MoAsP [Pmn21] by HSE12s → volume 17.1 Å³ per atom
Ir4Sb3AsSe4 [R3] by WC → hole mass (harmonic mean over directions) 0.416 m_e